Within r²SCAN+U+rVV10, KTlVCl4 (I4mm, No. 107) is found to have a formation energy of -1.66 eV per atom.

La2Ag2Au (Amm2, No. 38) was studied in DFT (r2SCAN), where its resistivity times mean free path along worst axis equals 17.6 ×10⁻¹⁶ Ω m².

NaCl-type CsF was studied in DFT (r2SCAN), where its calculated least direct gap slope with log volume equals 1.18 eV and its hydrostatic bulk modulus equals 25.9 GPa. Experiment gives it a bulk modulus of 23.5 GPa (NaCl structure, 298 K, adiabatic).

BaCaMg (Imma) was studied in DFT (r2SCAN) (remark: metallic, and in good metals electrons carry most of the heat), where its electronic thermal conductivity by Wiedemann Franz at 300 K equals 9.6 W/(m K), its bulk over shear modulus equals 1.97, its longitudinal sound speed equals 3.24 km/s, its transverse sound speed equals 1.78 km/s, its mean sound speed equals 1.99 km/s, its Debye temperature equals 169 K and its minimum lattice thermal conductivity equals 0.31 W/(m K).